r²SCAN run on Al7BN8 in Cm, monoclinic, niobium at the aluminum position (NbAl), ordered-alloy cell, site 4b, N coordination number 4, mean interatomic distance to these N atoms 1.90 Å (remark: this charge state isn't settled) finished: minimum Nb–N interatomic distance in charge state 0 = 2.00 Å, Nb dopant offset from the lattice site at q = 0 = 0.22 Å, minimum Nb–N interatomic distance in charge state -1 = 2.00 Å, Nb dopant offset from the lattice site at q = -1 = 0.27 Å